DFT results

pyrite-type SnO2 (space group Pa-3), (001) surface, 10.3 Å film | rigid-ion Morse (force field) | surface energy: 2.30 J/m2
MgAl5 (space group C2/m), (010) surface, 4.4 Å film | MEAM (force field) | surface energy: 0.75 J/m2
PdNiGe2(100) surface (space group Pmn21, orthorhombic), film thickness 7.1 Å | PET-OMat-S (machine-learned potential) | surface energy: 1.10 J/m2
Cu2SnS3 (space group Cc), (010) surface, 17.1 Å film | PET-MAD-S 1.6 (machine-learned potential) | surface energy: 0.50 J/m2
Au3Bi(100) surface (space group Pmmn, orthorhombic), film thickness 9.3 Å | MS2 (remark: doubtful: it includes the strain energy of another functional's geometry) | surface energy: 0.90 J/m2
CoFe(100) surface (space group Cmmm, orthorhombic), film thickness 7.1 Å | SevenNet-0 (machine-learned potential) | surface energy: 2.64 J/m2
Li2HOI(001) surface (space group Pnma, orthorhombic), film thickness 9.9 Å | PBE | surface energy: 0.19 J/m2
YScInN3(010) surface (space group Imm2, orthorhombic), film thickness 9.4 Å | LDA (remark: doubtful: it includes the strain energy of another functional's geometry) | surface energy: 1.24 J/m2
MgHg2S3(11-20) surface (space group P3m1, trigonal), film thickness 4.1 Å | r2SCAN | surface energy: 0.30 J/m2
BaSeS3(100) surface (space group P21/m, monoclinic), film thickness 5.4 Å | PBEsol | surface energy: 0.27 J/m2
SrRuO3 (space group Pnma), (001) surface, 5.5 Å film | PBE+rVV10L (remark: doubtful: it includes the strain energy of another functional's geometry) | surface energy: 1.17 J/m2
Ru (ruthenium), (10-10)-oriented surface, film thickness 7.0 Å | PW91 (remark: doubtful: it includes the strain energy of another functional's geometry) | surface energy: 2.86 J/m2
dhcp aluminum(0001) surface (space group P63/mmc, hexagonal), film thickness 7.0 Å | WC (remark: doubtful: it includes the strain energy of another functional's geometry) | surface energy: 0.89 J/m2; vs measured: Al (Fm-3m): mean surface energy = 1.14 J/m² (at 23-32% of melting temperature, possibly oxidized surface, void annealing)
Fe2B (diiron boride) (space group I4/mcm, tetragonal), (101)-oriented surface, film thickness 8.0 Å | LDA (remark: doubtful: it includes the strain energy of another functional's geometry) | surface energy: 3.41 J/m2
Co3Fe(111) surface (space group Pm-3m, cubic), film thickness 4.0 Å | PET-OMat-S (machine-learned potential) | surface energy: 2.14 J/m2
LaRhSi3(100) surface (space group I4mm, tetragonal), film thickness 6.4 Å | PBE (remark: doubtful: it includes the strain energy of another functional's geometry) | surface energy: 1.12 J/m2